Simulation summary

| compound | space group | functional | remark | energy of mixing from Zn2SnGeO6 and Zn2SnSiO6 in the R3 structure [meV/atom] |
|---|---|---|---|---|
| Sn2Zn4SiGeO12 | R3 | rigid-ion Morse (force field) | doubtful: the cell and its end members may not have kept one structure | 1.000 |